Simulation summary

## Bi3Te4 in R-3m, sheet, 2 layers
HSEsol results
calculated band gap: 0.00 eV

## PtV₂S₆, Ti replacing vanadium in a sheet, 1 in every 6 substituted
HSE06 hybrid DFT results
density of states within about 0.4 eV of the Fermi level: 0.124 states/eV per atom

## indium monobismuthide (InBi) in P6̄m2, no. 187, (112̄0) slab, 12.0 Å thick film
AM05 results
density of states within about 0.2 eV of the Fermi level: 0.615 states/eV per atom

## InRuCo₂C in Cmmm, no. 65
DFT (PBEsol) results
volume: 11.7 Å³/atom

## PtCu₂, film with its surfaces parallel to the (001) planes, with a thickness of about 11 Å
vdW-DF-cx results
work function: 5.45 eV

## (110) CsHSe surface in P2₁/m, no. 11, 10.8 Å thick film
HSE06 hybrid DFT results
calculated smallest direct gap: 3.605 eV

## PdF3 in P321
optB86b-vdW results
density of states within about 0.4 eV of the Fermi level: 0.424 states/eV per atom

## GaAlPAs in P3m1, Si substituting for P, 1 in 9
PBEsol+D3 results
remark: doubtful
net spin moment of the cell: 0.000 μB
largest spin moment on one atom: 0.000 μB

## Sc₆Pd₅In in C2/m, no. 12, neutral Pd vacancy (site 3 of 3), 24-atom simulation cell
HSE06 hybrid DFT results
density of states within about 0.4 eV of the Fermi level: 0.513 states/eV per atom

## SrZn2Sn2 in P21/m
r2SCAN meta-GGA results
shortest distance between two atoms: 2.623 Å

## (101) Zr₄RuRh surface in P4/mmm, no. 123, 15.6 Å thick film
r²SCAN+SOC results
remark: doubtful: it includes the strain energy of another functional's geometry
surface energy: 2.05 J/m2

## A15 trichromium silicide, Mn replacing Si, 1 in every 8 substituted
r²SCAN+rVV10 results
substitution energy: 2.06 eV